{"compound": "Al3As4BGa2Sb2", "space_group": "Cm", "method": "DFT (r2SCAN)", "mass per unit volume [g/cm³]": 4.608, "mean nearest-neighbour distance [Å]": 2.381, "a [Å]": 20.99, "unit cell dimension b [Å]": 4.032, "lattice parameter c [Å]": 6.984, "conventional unit-cell parameter β [deg]": 109.2}